Computed values

Formula	Symmetry	Theory	one-dimensional rms displacement of Sr atoms at 298 K [Å]	one-dimensional rms displacement of Er atoms at 298 K [Å]	one-dimensional rms displacement of Mo atoms at 298 K [Å]	one-dimensional rms displacement of O atoms at 298 K [Å]
Sr2ErMoO6	P21/c	r2SCAN+U	0.089	0.062	0.056	0.092